Relaxed structures from a DFT study of these cases:
- interstitial He in Pd (Fm-3m)
- a neutral Pd vacancy in Pd (Fm-3m)
- He trapped at a vacancy in Pd (Fm-3m)
- He migration by the interstitial mechanism in Pd (Fm-3m)

They can include metastable forms, forms that only their symmetry keeps from distorting, and reference structures, such as a clean host or a free molecule. Many lattices were held, and may come from another functional. Learned potentials proposed many of the starting structures, and made any amorphous part.

A supercell (1 He and 108 Pd atoms), relaxed in r2SCAN:
109
Lattice="0 -11.7444 0 -11.7444 0 0 0 0 -11.7444" pbc="T T T"
Pd -11.74 -11.74 -11.742
Pd -5.877 -5.877 -11.742
Pd -7.651 -9.96 -9.926
Pd -9.959 -7.648 -9.927
Pd -3.912 -9.794 -9.791
Pd -0.001 -9.782 -9.787
Pd -5.868 -7.833 -9.789
Pd -1.958 -7.825 -9.791
Pd -7.833 -5.868 -9.789
Pd -3.913 -5.868 -9.79
Pd -0.065 -5.808 -9.805
Pd -9.793 -3.914 -9.791
Pd -5.869 -3.913 -9.79
Pd -1.97 -3.902 -9.791
Pd -7.825 -1.958 -9.791
Pd -3.902 -1.97 -9.791
Pd -0.003 -1.959 -9.791
Pd -5.808 -0.064 -9.806
Pd -9.784 0 -9.788
Pd -1.958 -0.004 -9.79
He -8.831 -8.83 -8.967
Pd -5.862 -9.797 -7.825
Pd -1.955 -9.788 -7.828
Pd -3.916 -7.83 -7.828
Pd -0.008 -7.82 -7.824
Pd -9.796 -5.863 -7.823
Pd -1.966 -5.867 -7.825
Pd -5.837 -5.837 -7.821
Pd -7.829 -3.916 -7.828
Pd -3.909 -3.909 -7.826
Pd -0.006 -3.906 -7.825
Pd -9.788 -1.955 -7.828
Pd -5.867 -1.966 -7.826
Pd -1.964 -1.964 -7.826
Pd -7.822 -0.008 -7.824
Pd -3.906 -0.006 -7.826
Pd -0.038 -0.038 -7.82
Pd -9.905 -9.902 -7.682
Pd -7.717 -7.721 -7.694
Pd -7.823 -9.794 -5.863
Pd -3.909 -9.791 -5.87
Pd -9.794 -7.823 -5.862
Pd -1.964 -7.826 -5.869
Pd -3.904 -5.863 -5.864
Pd -0.004 -5.869 -5.871
Pd -9.791 -3.909 -5.869
Pd -5.863 -3.904 -5.864
Pd -1.959 -3.915 -5.87
Pd -7.826 -1.964 -5.869
Pd -3.914 -1.959 -5.87
Pd -0.011 -1.969 -5.862
Pd -5.87 -0.003 -5.871
Pd -1.969 -0.011 -5.863
Pd -0.044 -9.796 -5.827
Pd -5.832 -7.822 -5.831
Pd -7.821 -5.833 -5.831
Pd -9.796 -0.043 -5.828
Pd -9.789 -9.789 -3.913
Pd -5.868 -9.791 -3.91
Pd -1.964 -9.79 -3.911
Pd -7.829 -7.829 -3.913
Pd -3.91 -7.827 -3.912
Pd -0.005 -7.825 -3.91
Pd -9.791 -5.867 -3.91
Pd -5.864 -5.864 -3.904
Pd -1.961 -5.867 -3.919
Pd -7.826 -3.909 -3.911
Pd -3.913 -3.913 -3.916
Pd -0.006 -3.913 -3.919
Pd -9.791 -1.964 -3.91
Pd -5.867 -1.96 -3.92
Pd -1.961 -1.961 -3.915
Pd -7.825 -0.005 -3.91
Pd -3.913 -0.006 -3.919
Pd -0.01 -0.01 -3.902
Pd -7.826 -9.791 -1.954
Pd -3.902 -9.792 -1.973
Pd -0.004 -9.79 -1.963
Pd -9.792 -7.826 -1.955
Pd -5.869 -7.827 -1.963
Pd -1.971 -7.826 -1.973
Pd -7.827 -5.869 -1.963
Pd -3.919 -5.869 -1.961
Pd -0.017 -5.856 -1.979
Pd -9.792 -3.902 -1.973
Pd -5.869 -3.92 -1.962
Pd -1.965 -3.909 -1.967
Pd -7.825 -1.971 -1.973
Pd -3.909 -1.965 -1.967
Pd -0.005 -1.954 -1.961
Pd -9.79 -0.004 -1.963
Pd -5.856 -0.017 -1.979
Pd -1.954 -0.004 -1.961
Pd -5.812 -9.805 -0.059
Pd -0.06 -7.813 -0.058
Pd -9.804 -5.811 -0.06
Pd -7.812 -0.059 -0.058
Pd -9.785 -9.785 0
Pd -1.962 -9.791 -0.006
Pd -7.833 -7.831 -0.001
Pd -3.908 -7.826 -0.006
Pd -1.98 -5.856 -0.018
Pd -7.826 -3.909 -0.006
Pd -3.917 -3.918 -0.007
Pd -0.017 -3.893 -0.018
Pd -9.791 -1.962 -0.006
Pd -5.856 -1.98 -0.018
Pd -1.955 -1.956 -0.007
Pd -3.892 -0.017 -0.019

A supercell (1 He and 108 Pd atoms), relaxed in r2SCAN:
109
Lattice="0 -11.7444 0 -11.7444 0 0 0 0 -11.7444" pbc="T T T"
He -9.802 -9.791 -9.787
Pd -7.681 -9.791 -9.792
Pd -3.922 -9.793 -9.793
Pd -0.171 -9.794 -9.795
Pd -5.853 -7.81 -9.793
Pd -1.99 -7.81 -9.793
Pd -9.79 -7.677 -9.792
Pd -7.809 -5.852 -9.793
Pd -3.921 -5.868 -9.793
Pd -0.031 -5.854 -9.793
Pd -9.793 -3.922 -9.793
Pd -5.867 -3.921 -9.793
Pd -1.974 -3.922 -9.793
Pd -7.81 -1.99 -9.793
Pd -3.921 -1.975 -9.793
Pd -0.031 -1.989 -9.793
Pd -9.791 -0.166 -9.793
Pd -5.855 -0.031 -9.793
Pd -1.991 -0.033 -9.793
Pd -5.854 -9.793 -7.81
Pd -1.99 -9.794 -7.81
Pd -7.835 -7.835 -7.835
Pd -3.921 -7.826 -7.826
Pd -0.005 -7.838 -7.837
Pd -9.793 -5.853 -7.809
Pd -5.873 -5.873 -7.827
Pd -1.967 -5.875 -7.828
Pd -7.826 -3.921 -7.825
Pd -3.92 -3.921 -7.827
Pd -0.016 -3.922 -7.827
Pd -9.793 -1.989 -7.81
Pd -5.874 -1.968 -7.828
Pd -1.967 -1.968 -7.828
Pd -7.835 -0.006 -7.835
Pd -3.922 -0.016 -7.826
Pd -0.005 -0.005 -7.837
Pd -9.791 -9.792 -7.677
Pd -7.809 -9.793 -5.852
Pd -3.921 -9.794 -5.867
Pd -0.031 -9.793 -5.854
Pd -9.793 -7.81 -5.853
Pd -5.873 -7.828 -5.873
Pd -1.967 -7.829 -5.875
Pd -7.827 -5.873 -5.873
Pd -3.92 -5.874 -5.873
Pd -0.014 -5.875 -5.874
Pd -9.793 -3.921 -5.867
Pd -5.873 -3.92 -5.873
Pd -1.967 -3.921 -5.874
Pd -7.828 -1.968 -5.874
Pd -3.92 -1.968 -5.873
Pd -0.013 -1.968 -5.875
Pd -9.793 -0.032 -5.854
Pd -5.874 -0.015 -5.874
Pd -1.967 -0.014 -5.874
Pd -9.793 -9.793 -3.922
Pd -5.867 -9.794 -3.921
Pd -1.974 -9.794 -3.921
Pd -7.826 -7.826 -3.921
Pd -3.92 -7.827 -3.921
Pd -0.015 -7.827 -3.921
Pd -9.793 -5.868 -3.921
Pd -5.873 -5.873 -3.921
Pd -1.967 -5.874 -3.921
Pd -7.827 -3.921 -3.921
Pd -3.919 -3.92 -3.92
Pd -0.014 -3.921 -3.92
Pd -9.794 -1.974 -3.921
Pd -5.873 -1.968 -3.92
Pd -1.966 -1.967 -3.92
Pd -7.826 -0.016 -3.921
Pd -3.92 -0.015 -3.92
Pd -0.015 -0.015 -3.921
Pd -7.81 -9.793 -1.989
Pd -3.922 -9.793 -1.975
Pd -0.031 -9.793 -1.988
Pd -9.793 -7.811 -1.989
Pd -5.874 -7.828 -1.968
Pd -1.968 -7.828 -1.968
Pd -7.828 -5.874 -1.968
Pd -3.92 -5.874 -1.968
Pd -0.013 -5.875 -1.968
Pd -9.793 -3.921 -1.974
Pd -5.873 -3.921 -1.968
Pd -1.966 -3.921 -1.967
Pd -7.828 -1.968 -1.968
Pd -3.92 -1.968 -1.967
Pd -0.013 -1.966 -1.966
Pd -9.793 -0.031 -1.989
Pd -5.874 -0.014 -1.968
Pd -1.966 -0.013 -1.967
Pd -9.791 -9.793 -0.164
Pd -5.854 -9.793 -0.031
Pd -1.991 -9.793 -0.033
Pd -7.835 -7.835 -0.006
Pd -3.922 -7.826 -0.016
Pd -0.006 -7.837 -0.005
Pd -9.793 -5.854 -0.032
Pd -5.874 -5.874 -0.014
Pd -1.968 -5.875 -0.014
Pd -7.826 -3.922 -0.016
Pd -3.92 -3.921 -0.015
Pd -0.015 -3.922 -0.015
Pd -9.793 -1.989 -0.031
Pd -5.874 -1.968 -0.014
Pd -1.966 -1.967 -0.013
Pd -7.835 -0.006 -0.006
Pd -3.922 -0.016 -0.016
Pd -0.005 -0.004 -0.004

A supercell (1 He and 108 Pd atoms), relaxed in r2SCAN:
109
Lattice="0 -11.7444 0 -11.7444 0 0 0 0 -11.7444" pbc="T T T"
Pd -1.977 -9.789 -11.743
Pd -11.741 -7.834 -11.73
He -11.576 -10.797 -10.735
Pd -7.815 -9.777 -9.779
Pd -3.917 -9.781 -9.782
Pd -9.744 -7.791 -9.772
Pd -5.869 -7.824 -9.784
Pd -2.012 -7.778 -9.771
Pd -7.817 -5.86 -9.784
Pd -3.93 -5.857 -9.784
Pd 0 -5.87 -9.779
Pd -9.784 -3.914 -9.787
Pd -5.871 -3.915 -9.784
Pd -1.96 -3.917 -9.786
Pd -11.743 -1.953 -9.802
Pd -7.807 -1.974 -9.784
Pd -3.925 -1.966 -9.786
Pd -9.707 -0.024 -9.759
Pd -5.868 0 -9.788
Pd -1.987 -0.004 -9.785
Pd -0.028 -9.522 -9.524
Pd -11.742 -11.731 -7.834
Pd -9.745 -9.771 -7.792
Pd -5.868 -9.782 -7.825
Pd -2.012 -9.772 -7.779
Pd -7.813 -7.816 -7.816
Pd -3.934 -7.814 -7.814
Pd -9.771 -5.851 -7.817
Pd -5.873 -5.865 -7.823
Pd -1.977 -5.846 -7.815
Pd -7.822 -3.912 -7.826
Pd -3.92 -3.908 -7.827
Pd 0 -3.909 -7.83
Pd -9.784 -1.958 -7.828
Pd -5.868 -1.961 -7.827
Pd -1.955 -1.95 -7.837
Pd -7.807 -0.003 -7.812
Pd -3.925 -0.003 -7.822
Pd -0.008 -7.733 -7.737
Pd -7.817 -9.783 -5.861
Pd -3.93 -9.783 -5.858
Pd 0 -9.777 -5.873
Pd -9.772 -7.817 -5.853
Pd -5.873 -7.822 -5.865
Pd -7.823 -5.866 -5.866
Pd -3.923 -5.865 -5.865
Pd 0 -5.854 -5.855
Pd -9.78 -3.912 -5.875
Pd -5.872 -3.915 -5.873
Pd -1.964 -3.91 -5.877
Pd -7.822 -1.962 -5.875
Pd -3.92 -1.96 -5.879
Pd 0.001 -1.958 -5.878
Pd -9.784 -0.001 -5.872
Pd -5.871 -0.003 -5.872
Pd -1.959 -0.002 -5.871
Pd -1.977 -7.814 -5.848
Pd -9.785 -9.785 -3.916
Pd -5.871 -9.783 -3.915
Pd -1.959 -9.784 -3.918
Pd -7.823 -7.826 -3.912
Pd -3.919 -7.827 -3.908
Pd 0.001 -7.828 -3.91
Pd -9.78 -5.875 -3.912
Pd -5.872 -5.874 -3.914
Pd -1.964 -5.878 -3.91
Pd -7.823 -3.922 -3.921
Pd -3.924 -3.923 -3.923
Pd 0 -3.934 -3.933
Pd -9.771 -1.969 -3.936
Pd -5.873 -1.964 -3.923
Pd -1.978 -1.973 -3.941
Pd -7.817 -0.003 -3.928
Pd -3.931 -0.003 -3.931
Pd 0 -0.008 -3.916
Pd -0.009 -2.052 -2.054
Pd -11.742 -9.799 -1.954
Pd -7.809 -9.784 -1.974
Pd -3.923 -9.784 -1.964
Pd -9.784 -7.829 -1.957
Pd -5.868 -7.827 -1.96
Pd -7.823 -5.875 -1.961
Pd -3.919 -5.88 -1.96
Pd 0.001 -5.878 -1.957
Pd -9.771 -3.935 -1.97
Pd -5.873 -3.923 -1.965
Pd -1.978 -3.941 -1.973
Pd -7.812 -1.97 -1.972
Pd -3.935 -1.974 -1.974
Pd -9.742 -0.014 -1.997
Pd -5.869 -0.004 -1.964
Pd -2.014 -0.016 -2.011
Pd -1.953 -7.838 -1.949
Pd -0.029 -0.26 -0.272
Pd -9.717 -9.765 -0.024
Pd -5.869 -9.787 0
Pd -7.81 -7.814 -0.003
Pd -3.922 -7.823 -0.002
Pd -9.784 -5.871 -0.001
Pd -5.871 -5.872 -0.004
Pd -1.959 -5.87 -0.002
Pd -7.817 -3.926 -0.004
Pd -3.93 -3.93 -0.004
Pd 0 -3.914 -0.01
Pd -9.745 -1.992 -0.017
Pd -5.869 -1.963 -0.005
Pd -2.012 -2.008 -0.017
Pd -7.815 -0.008 -0.009
Pd -3.918 -0.006 -0.007

A supercell (1 He and 108 Pd atoms), relaxed in r2SCAN:
109
Lattice="0 -11.7444 0 -11.7444 0 0 0 0 -11.7444" pbc="T T T"
Pd -5.874 -5.874 -11.742
Pd -7.683 -9.94 -9.935
Pd -9.937 -7.685 -9.93
Pd -3.916 -9.79 -9.789
Pd -0.005 -9.79 -9.79
Pd -5.869 -7.828 -9.788
Pd -1.957 -7.827 -9.789
Pd -7.828 -5.869 -9.788
Pd -3.91 -5.869 -9.79
Pd -0.053 -5.82 -9.8
Pd -9.789 -3.916 -9.789
Pd -5.868 -3.91 -9.79
Pd -1.967 -3.905 -9.79
Pd -7.827 -1.957 -9.789
Pd -3.905 -1.968 -9.79
Pd -0.004 -1.963 -9.79
Pd -5.819 -0.054 -9.8
Pd -9.79 -0.005 -9.79
Pd -1.963 -0.004 -9.79
He -8.787 -8.802 -8.819
Pd -5.868 -9.79 -7.827
Pd -1.957 -9.789 -7.827
Pd -3.916 -7.828 -7.827
Pd -0.005 -7.826 -7.826
Pd -9.79 -5.868 -7.826
Pd -1.963 -5.868 -7.825
Pd -5.82 -5.82 -7.816
Pd -7.828 -3.916 -7.827
Pd -3.905 -3.905 -7.825
Pd -0.004 -3.909 -7.826
Pd -9.789 -1.956 -7.827
Pd -5.868 -1.963 -7.825
Pd -1.966 -1.966 -7.826
Pd -7.827 -0.004 -7.827
Pd -3.909 -0.004 -7.826
Pd -0.05 -0.05 -7.817
Pd -9.93 -9.927 -7.688
Pd -7.685 -7.683 -7.678
Pd -7.827 -9.79 -5.867
Pd -3.909 -9.791 -5.868
Pd -9.79 -7.826 -5.867
Pd -1.963 -7.826 -5.868
Pd -3.898 -5.859 -5.859
Pd 0.001 -5.873 -5.873
Pd -9.791 -3.909 -5.868
Pd -5.859 -3.898 -5.859
Pd -1.956 -3.915 -5.867
Pd -7.826 -1.963 -5.868
Pd -3.915 -1.956 -5.867
Pd -0.012 -1.973 -5.86
Pd -5.873 0.001 -5.873
Pd -1.973 -0.012 -5.86
Pd -0.05 -9.799 -5.822
Pd -5.82 -7.816 -5.819
Pd -7.816 -5.819 -5.818
Pd -9.799 -0.05 -5.822
Pd -9.789 -9.789 -3.916
Pd -5.868 -9.791 -3.909
Pd -1.966 -9.791 -3.906
Pd -7.827 -7.827 -3.915
Pd -3.905 -7.826 -3.905
Pd -0.004 -7.826 -3.909
Pd -9.791 -5.868 -3.909
Pd -5.859 -5.859 -3.897
Pd -1.956 -5.867 -3.916
Pd -7.826 -3.905 -3.905
Pd -3.91 -3.91 -3.91
Pd -0.005 -3.915 -3.916
Pd -9.791 -1.966 -3.906
Pd -5.867 -1.957 -3.916
Pd -1.961 -1.962 -3.911
Pd -7.826 -0.004 -3.909
Pd -3.915 -0.005 -3.916
Pd -0.012 -0.012 -3.899
Pd -7.827 -9.79 -1.956
Pd -3.904 -9.791 -1.967
Pd -0.004 -9.791 -1.963
Pd -9.789 -7.828 -1.956
Pd -5.868 -7.826 -1.962
Pd -1.967 -7.826 -1.967
Pd -7.826 -5.869 -1.962
Pd -3.916 -5.868 -1.956
Pd -0.013 -5.859 -1.974
Pd -9.791 -3.905 -1.967
Pd -5.868 -3.916 -1.956
Pd -1.962 -3.91 -1.962
Pd -7.826 -1.968 -1.967
Pd -3.91 -1.962 -1.962
Pd -0.005 -1.956 -1.957
Pd -9.791 -0.004 -1.963
Pd -5.859 -0.014 -1.975
Pd -1.956 -0.005 -1.957
Pd -5.819 -9.801 -0.053
Pd -0.053 -7.816 -0.052
Pd -9.8 -5.821 -0.051
Pd -7.816 -0.054 -0.054
Pd -9.79 -9.79 -0.004
Pd -1.963 -9.791 -0.004
Pd -7.828 -7.828 -0.003
Pd -3.91 -7.826 -0.004
Pd -1.975 -5.859 -0.013
Pd -7.826 -3.91 -0.004
Pd -3.916 -3.916 -0.004
Pd -0.013 -3.898 -0.013
Pd -9.791 -1.963 -0.004
Pd -5.859 -1.975 -0.013
Pd -1.956 -1.957 -0.005
Pd -3.897 -0.014 -0.013
Pd 0.001 0.001 0.001

A supercell (1 He and 108 Pd atoms), relaxed in r2SCAN:
109
Lattice="0 -11.7444 0 -11.7444 0 0 0 0 -11.7444" pbc="T T T"
Pd -11.735 -11.735 -11.74
Pd -5.88 -5.88 -11.741
Pd -9.776 -11.742 -9.785
Pd -7.591 -10.061 -9.829
Pd -11.742 -9.776 -9.784
Pd -3.92 -9.799 -9.788
Pd -5.873 -7.845 -9.784
Pd -1.962 -7.825 -9.788
Pd -10.06 -7.592 -9.827
Pd -7.845 -5.875 -9.784
Pd -3.92 -5.872 -9.787
Pd -0.098 -5.788 -9.798
Pd -9.799 -3.92 -9.788
Pd -5.872 -3.92 -9.787
Pd -1.975 -3.898 -9.788
Pd -7.825 -1.962 -9.788
Pd -3.897 -1.976 -9.788
Pd -0.001 -1.953 -9.787
Pd -5.788 -0.099 -9.798
Pd -1.953 -0.001 -9.787
He -8.654 -8.656 -9.554
Pd -9.806 -9.806 -7.775
Pd -5.844 -9.805 -7.794
Pd -1.96 -9.79 -7.829
Pd -3.918 -7.831 -7.826
Pd -0.039 -7.817 -7.787
Pd -5.866 -5.866 -7.824
Pd -1.979 -5.863 -7.814
Pd -9.805 -5.844 -7.794
Pd -7.831 -3.918 -7.826
Pd -3.916 -3.916 -7.824
Pd -0.013 -3.898 -7.817
Pd -9.789 -1.961 -7.829
Pd -5.863 -1.98 -7.814
Pd -1.954 -1.954 -7.824
Pd -7.817 -0.039 -7.788
Pd -3.898 -0.013 -7.817
Pd 0.001 0.001 -7.828
Pd -7.787 -7.788 -7.718
Pd -7.824 -9.799 -5.857
Pd -3.905 -9.794 -5.862
Pd -0.013 -9.792 -5.856
Pd -9.799 -7.824 -5.857
Pd -1.971 -7.83 -5.86
Pd -3.915 -5.867 -5.865
Pd -0.014 -5.862 -5.857
Pd -9.794 -3.906 -5.862
Pd -5.867 -3.916 -5.865
Pd -1.962 -3.908 -5.867
Pd -7.83 -1.971 -5.86
Pd -3.908 -1.962 -5.867
Pd -0.003 -1.954 -5.869
Pd -9.791 -0.013 -5.856
Pd -5.862 -0.014 -5.857
Pd -1.954 -0.003 -5.869
Pd -5.849 -7.827 -5.842
Pd -7.827 -5.849 -5.842
Pd -9.787 -9.787 -3.911
Pd -5.868 -9.795 -3.911
Pd -1.956 -9.794 -3.915
Pd -7.83 -7.83 -3.911
Pd -3.914 -7.829 -3.914
Pd -0.008 -7.829 -3.911
Pd -9.795 -5.869 -3.911
Pd -5.867 -5.868 -3.909
Pd -1.965 -5.866 -3.917
Pd -7.829 -3.914 -3.914
Pd -3.913 -3.913 -3.915
Pd -0.008 -3.907 -3.917
Pd -9.793 -1.957 -3.915
Pd -5.866 -1.965 -3.917
Pd -1.954 -1.955 -3.916
Pd -7.829 -0.008 -3.912
Pd -3.907 -0.008 -3.917
Pd -0.001 -0.001 -3.912
Pd -7.826 -9.795 -1.959
Pd -3.902 -9.794 -1.973
Pd -0.004 -9.791 -1.962
Pd -9.794 -7.827 -1.959
Pd -5.864 -7.829 -1.969
Pd -1.975 -7.829 -1.975
Pd -7.828 -5.864 -1.969
Pd -3.921 -5.87 -1.963
Pd -0.018 -5.858 -1.978
Pd -9.794 -3.902 -1.973
Pd -5.869 -3.922 -1.963
Pd -1.964 -3.906 -1.966
Pd -7.829 -1.975 -1.975
Pd -3.906 -1.965 -1.967
Pd -0.002 -1.95 -1.961
Pd -9.79 -0.004 -1.962
Pd -5.857 -0.018 -1.978
Pd -1.949 -0.002 -1.961
Pd -5.825 -9.805 -0.054
Pd -0.06 -7.816 -0.061
Pd -9.805 -5.825 -0.054
Pd -7.815 -0.061 -0.061
Pd -9.778 -9.779 -0.001
Pd -1.963 -9.791 -0.002
Pd -7.826 -7.826 -0.034
Pd -3.915 -7.83 -0.004
Pd -1.986 -5.858 -0.021
Pd -7.83 -3.915 -0.004
Pd -3.919 -3.92 -0.007
Pd -0.017 -3.892 -0.019
Pd -9.791 -1.963 -0.002
Pd -5.858 -1.986 -0.022
Pd -1.952 -1.952 -0.006
Pd -3.892 -0.017 -0.019

A supercell (1 He and 107 Pd atoms), relaxed in r2SCAN:
108
Lattice="0 -11.7444 0 -11.7444 0 0 0 0 -11.7444" pbc="T T T"
Pd -7.838 -9.794 -9.793
Pd -3.906 -9.794 -9.794
Pd 0 -9.803 -9.803
Pd -9.794 -7.839 -9.794
Pd -5.872 -7.834 -9.785
Pd -1.951 -7.839 -9.794
Pd -7.834 -5.873 -9.785
Pd -3.911 -5.873 -9.785
Pd 0 -5.873 -9.788
Pd -9.793 -3.907 -9.794
Pd -5.872 -3.912 -9.785
Pd -1.951 -3.907 -9.794
Pd -7.838 -1.952 -9.793
Pd -3.906 -1.952 -9.794
Pd 0 -1.944 -9.801
Pd -9.801 -0.001 -9.801
Pd -5.872 -0.001 -9.788
Pd -1.943 -0.001 -9.802
Pd -9.794 -9.794 -7.838
Pd -5.872 -9.786 -7.833
Pd -1.951 -9.794 -7.839
Pd -7.834 -7.834 -7.834
Pd -3.911 -7.834 -7.834
Pd 0 -7.825 -7.824
Pd -9.785 -5.873 -7.834
Pd -5.872 -5.873 -7.83
Pd -1.959 -5.873 -7.834
Pd -7.834 -3.912 -7.834
Pd -3.911 -3.912 -7.834
Pd 0 -3.922 -7.824
Pd -9.793 -1.952 -7.838
Pd -5.872 -1.96 -7.834
Pd -1.951 -1.952 -7.838
Pd -7.823 -0.001 -7.823
Pd -3.921 -0.001 -7.824
Pd 0 -0.001 -7.84
Pd -7.834 -9.786 -5.872
Pd -3.91 -9.786 -5.872
Pd 0 -9.789 -5.872
Pd -9.785 -7.834 -5.872
Pd -5.872 -7.831 -5.872
Pd -1.959 -7.835 -5.872
Pd -7.83 -5.873 -5.872
Pd -3.914 -5.873 -5.872
Pd 0 -5.873 -5.872
Pd -9.785 -3.912 -5.872
Pd -5.872 -3.915 -5.872
Pd -1.959 -3.912 -5.872
Pd -7.834 -1.96 -5.872
Pd -3.91 -1.96 -5.872
Pd 0 -1.957 -5.872
Pd -9.789 -0.001 -5.872
Pd -5.872 -0.001 -5.872
Pd -1.956 -0.001 -5.872
Pd -9.794 -9.794 -3.906
Pd -5.872 -9.786 -3.911
Pd -1.951 -9.794 -3.906
Pd -7.834 -7.834 -3.911
Pd -3.911 -7.834 -3.911
Pd 0 -7.825 -3.921
Pd -9.785 -5.873 -3.911
Pd -5.872 -5.873 -3.914
Pd -1.959 -5.873 -3.911
Pd -7.834 -3.912 -3.911
Pd -3.911 -3.912 -3.911
Pd 0 -3.922 -3.921
Pd -9.794 -1.952 -3.906
Pd -5.872 -1.96 -3.911
Pd -1.951 -1.952 -3.906
Pd -7.824 -0.001 -3.921
Pd -3.921 -0.001 -3.921
Pd 0 -0.001 -3.905
Pd -7.838 -9.794 -1.951
Pd -3.907 -9.794 -1.952
Pd -9.794 -7.839 -1.951
Pd -5.872 -7.834 -1.96
Pd -1.951 -7.839 -1.951
Pd -7.834 -5.873 -1.959
Pd -3.911 -5.873 -1.96
Pd 0 -5.873 -1.956
Pd -9.794 -3.907 -1.951
Pd -5.872 -3.912 -1.959
Pd -1.951 -3.907 -1.951
Pd -7.838 -1.952 -1.951
Pd -3.906 -1.952 -1.951
Pd -5.872 -0.001 -1.957
Pd 0 -9.803 -1.942
Pd 0 -1.944 -1.943
Pd -9.801 -0.001 -1.943
Pd -1.943 -0.001 -1.943
Pd -9.801 -9.803 0
Pd -5.872 -9.789 0
Pd -1.944 -9.802 0
Pd -7.823 -7.824 0
Pd -3.921 -7.824 0
Pd 0 -7.84 0
Pd -9.789 -5.873 0
Pd -5.872 -5.873 0
Pd -1.956 -5.873 0
Pd -7.824 -3.922 0
Pd -3.921 -3.922 0
Pd 0 -3.906 0
Pd -5.872 -1.957 0
Pd -9.802 -1.943 0
Pd -1.943 -1.945 0
Pd -7.838 -0.001 0
Pd -3.906 -0.001 0
He 0.001 -0.001 0
